Calculated properties

Ag3Bi3ZrS8 in R-3m, neutral Ag-on-S antisite (5-fold site), 30-atom cell, from the pure elements; SevenNet-0+D3(BJ) (machine-learned potential); formation energy E_f: 2.04 eV
cubic GaNiTa in F-43m, No. 216, neutral vacancy on the Ni sublattice, relative to the pure elements, supercell of 24 atoms; BEEF-vdW (remark: doubtful: it includes the strain energy of another functional's geometry); formation energy E_f: 2.24 eV
orthorhombic AgAu₂Pd₅ in Pbam, No. 55, neutral vacancy on the Pd sublattice (site 3 of 3), relative to the pure elements, supercell of 32 atoms; DFT (PBEsol); formation energy E_f: 1.29 eV
orthorhombic ordered Ga₀.₅Al₀.₅Sb in Pmm2, No. 25, neutral vacancy on the Al sublattice (site 1 of 3), relative to the pure elements, supercell of 24 atoms; DFT (r2SCAN) (remark: doubtful); formation energy E_f: 2.73 eV
tetragonal La₂MnNZn in P4/mmm, No. 123, neutral vacancy on the La sublattice, relative to the pure elements, supercell of 30 atoms; OFR2 (remark: doubtful: it includes the strain energy of another functional's geometry); formation energy E_f: 3.47 eV
PbHgZn2Te4 in Pmm2, neutral Te vacancy (next to 1 Hg, 1 Pb and 2 Zn), 32-atom cell, from the pure elements; DFT (r2SCAN); formation energy E_f: 1.09 eV
monoclinic HfPbSe₄Tl₂ in C2/c, No. 15, neutral antisite Tl on the Pb sublattice, relative to the pure elements, supercell of 32 atoms; r²SCAN+SOC (remark: doubtful: it includes the strain energy of another functional's geometry); formation energy E_f: 0.85 eV
monoclinic C₃Ge₈Si₅ in Cm, No. 8, neutral vacancy on the Si sublattice (site 5 of 5), relative to the pure elements, supercell of 48 atoms; hybrid DFT (HSE06) (remark: doubtful: it includes the strain energy of another functional's geometry); formation energy E_f: 3.10 eV
hexagonal Fe₃GaSn₂ in P6/mmm, No. 191, neutral antisite Sn on the Ga sublattice, relative to the pure elements, supercell of 36 atoms; OFR2 (remark: doubtful: it includes the strain energy of another functional's geometry); formation energy E_f: 0.23 eV
trigonal BaFeO₈S₂ in P-3, No. 147, neutral vacancy on the S sublattice, relative to the pure elements, supercell of 36 atoms; DFT (r2SCAN) (remark: doubtful); formation energy E_f: 8.07 eV
orthorhombic In₃MgSc₄ in Pmma, No. 51, neutral antisite In on the Sc sublattice (site 2 of 2), relative to the pure elements, supercell of 32 atoms; DFT (PBEsol); formation energy E_f: 0.66 eV
trigonal Ni₂Si₆Ti in P-3m1, No. 164, neutral vacancy on the Si sublattice (next to 1 Ni, 3 Si and 3 Ti), relative to the pure elements, supercell of 36 atoms; DFT (PBEsol); formation energy E_f: 1.34 eV